First-principles data

crystal; space group; system; functional; calculated HOMO-LUMO gap [eV]
ordered Cd₀.₆Hg₀.₄Se; No. 160; Cu_Cd (site 3 of 3), 16.7% Cu substitution; BLYP+D3; 0.000
Hf₅RuZn₄; No. 123; Y_Hf (site 3 of 3), 20% Y substitution; HSE06; 0.000